CsRbNiCl5 (space group Imm2); PBEsol+SOC (remark: doubtful: it includes the strain energy of another functional's geometry); excess enthalpy over a mechanical mixture of I4mm Cs$_{2}$NiCl$_{5}$ and I4mm Rb$_{2}$NiCl$_{5}$ 3.261 meV atom⁻¹